With LDA, we obtain for Sn3Si5 (R3m) a volume of 24.6 Å³ per atom. Calculations on CSi3 (No. 156) with GFN1-xTB (tight binding) yield a volume of 16.3 Å³ per atom. Calculations on TaWSSe3 (No. 156) (uniaxial strain ∥ [11-20]: -2%) with PBE+D3(BJ) yield a volume of 19.7 Å³ per atom. With LDA, we obtain for LaYO3 (lanthanum yttriate) (No. 164) (biaxially strained by -0.8% in the (0001) plane) a volume of 14.1 Å³ per atom.